crystal	symmetry	theory	formation energy from the elements [eV per atom]
C₁₆H₁₄O₇	P1̄	r2SCAN+rVV10	-0.35